Computed values

## VCo in No. 221
MACE-MPA-0 (machine-learned potential) results
volume per atom: 12.0 Å³ per atom